Calculated properties

At the r2SCAN level, CaPdIn (Pnma, orthorhombic) shows a phonon energy below which half of the resistivity at 77 K lies of 9.1 meV. According to r2SCAN, LaPtAlO6 (P312, trigonal) (at 300 K) has a cubic forces at classical thermal displacements percent of harmonic of 15, a four phonon percent of heat carrying phonons scattering of 5 and a tunnelling percent of conductivity of 4. According to HSE06+SOC, n-type conduction in NASICON-type lithium indium phosphate (R-3, rhombohedral) has a Seebeck coefficient at 600 K (doping 1e+18 per cm³) of -509 μV/K, a Seebeck coefficient at 600 K (doping 1e+19 per cm³) of -313 μV/K and a Seebeck coefficient at 600 K (doping 1e+20 per cm³) of -136 μV/K. According to r2SCAN, MgZn4O5 (P3m1, trigonal) has an electronic permittivity of 3.95, an ionic permittivity of 4.32, a refractive index of 1.99, a birefringence of 0.012, a reflectance below the gap of 0.109 and an electronic polarisability of 14.0 Å³ per formula unit. At the r2SCAN level, LiSm2OsO6 (P21/c, monoclinic) (at 600 K) shows a frequency below which heat is carried (50%) of 50 cm-1 and a frequency below which heat is carried (90%) of 149 cm-1. At the HSE06+SOC level, n-type conduction in Sc2HfS5 (Cmcm, orthorhombic) shows a Seebeck coefficient at 300 K (doping 1e+18 per cm³) of -517 μV/K, a Seebeck coefficient at 300 K (doping 1e+19 per cm³) of -321 μV/K, a Seebeck coefficient at 300 K (doping 1e+20 per cm³) of -144 μV/K and a Seebeck coefficient at 300 K (doping 1e+21 per cm³) of -78 μV/K. At the r2SCAN and r2SCAN+rVV10 level, C3H5N5O3Zn (Cc, monoclinic) shows an electronic permittivity of 2.79, an ionic permittivity of 2.36, a refractive index of 1.67, a birefringence of 0.235, a reflectance below the gap of 0.063 and an electronic polarisability of 14.3 Å³ per formula unit. At the r2SCAN+rVV10 level, CsSmMnSe3 (Cmcm, orthorhombic) (at 600 K) shows a frequency below which heat is carried (50%) of 41 cm-1 and a frequency below which heat is carried (90%) of 133 cm-1. At the r2SCAN level, roquesite (copper indium sulfide) shows a rms displacement along one axis (S, 0 K) of 5.1 pm, a rms displacement along one axis (S, 300 K) of 9.9 pm, a rms displacement along one axis (Cu, 0 K) of 5.5 pm, a rms displacement along one axis (Cu, 300 K) of 13.1 pm, a rms displacement along one axis (In, 0 K) of 4.1 pm and a rms displacement along one axis (In, 300 K) of 10.3 pm. According to r2SCAN, NaErS2 (R-3m) has a highest polar longitudinal frequency of 314 cm-1. At the r2SCAN level, SrEr2O4 (Pnma, orthorhombic) (at 600 K) shows a lattice thermal conductivity within one 100 nm grain (a) of 1.6 W/(m K), a lattice thermal conductivity within one 100 nm grain (b) of 3.7 W/(m K) and a lattice thermal conductivity within one 100 nm grain (c) of 1.6 W/(m K). At the r2SCAN level, barium digermanate (Cmce, orthorhombic) shows a static dielectric constant of 14. According to r2SCAN+U, Sr2MnSn2O8 (C2/m, monoclinic) has a rms displacement along one axis at 0 K (Sr) of 0.039 Å, a rms displacement along one axis at 0 K (Mn) of 0.035 Å, a rms displacement along one axis at 0 K (Sn) of 0.031 Å and a rms displacement along one axis at 0 K (O) of 0.055 Å. According to r2SCAN, B20 PtAl has a states at Fermi level with spin-orbit coupling of 0.17 per eV per atom and a cohesive energy with spin-orbit coupling of 5.45 eV/atom. According to r2SCAN, Ba3LaInO6 (R-3c, rhombohedral) has a formation energy of -2.8 eV per atom. According to r2SCAN+U, potassium tetrafluoromanganate(II) (I4/mmm, tetragonal) has an energy above hull of 1 meV/atom and a density of 3.02 g/cm³. When K2MnF4 (I4/mmm) is measured, the density is 3 g/cm³ (K2NiF4 type, pycnometry). At the r2SCAN level, cesium hexafluoroiridate(IV) (P-3m1, trigonal) shows a mean phonon frequency (Cs) of 63 cm-1, a mean phonon frequency (Ir) of 180 cm-1 and a mean phonon frequency (F) of 273 cm-1. According to r2SCAN, iridium diphosphide (P21/c, monoclinic) (at 300 K) has a lattice thermal conductivity (a) of 50 W/(m K), a lattice thermal conductivity (b) of 55 W/(m K) and a lattice thermal conductivity (c) of 56 W/(m K). At the r2SCAN+SOC level, n-type conduction in In2TeSe2 (C2/m, monoclinic) (remark: The undoped crystal's own electrons and holes change the coefficient by 10 μV/K or more up to 10¹⁹ per cm³ at 900 K, and the second set's often at heavier doping and lower temperature too. Those values hang on the gap, and on giving electrons and holes the same relaxation time. r2SCAN usually makes a gap too narrow. HSE06 gives these bands a gap of 0.91 eV) shows a highest power factor over relaxation time (with a coefficient of at least 100 microvolt per K, 300 K) of 11 ×10¹⁰ W/(m K² s). According to PBEsol on HSE06 bands+SOC, positive charge carriers (holes) in chalcopyrite cadmium germanium phosphide (I-42d, tetragonal) has a drift mobility at 300 K (a) of 400 cm²/(V s) and a drift mobility at 300 K (c) of 850 cm²/(V s). According to r2SCAN, Cu2CdSiSe2S2 (C2) (remark: signs depend on the cell's orientation) has an electrons' part of the Pockels coefficient (r32) of 0.99 pm/V, an electrons' part of the Pockels coefficient (r43) of 1.01 pm/V, an electrons' part of the Pockels coefficient (r12) of -0.59 pm/V, an electrons' part of the Pockels coefficient (r63) of 0.62 pm/V, an electrons' part of the Pockels coefficient (r52) of 0.61 pm/V and an electrons' part of the Pockels coefficient (r61) of -0.58 pm/V. According to r2SCAN+U, ErVO3 (Pnma) has a formation energy of -3.3 eV per atom. According to r2SCAN+SOC, Hf2Pt2GaSb (I-42d, tetragonal) (remark: The undoped crystal's own electrons and holes change the coefficient by 10 μV/K or more up to 10¹⁸ per cm³ at 900 K, and the second set's often at heavier doping and lower temperature too. Those values hang on the gap, and on giving electrons and holes the same relaxation time. HSE06 gives these bands a gap of 1.20 eV) has a undoped carriers of each sign (600 K) of 8.3e+15 per cm³ and a undoped carriers of each sign (900 K) of 4.4e+17 per cm³. According to r2SCAN+rVV10, CaMgTe2 (R-3m) has a rms displacement along one axis at 298 K (Ca) of 0.110 Å, a rms displacement along one axis at 298 K (Mg) of 0.127 Å and a rms displacement along one axis at 298 K (Te) of 0.100 Å.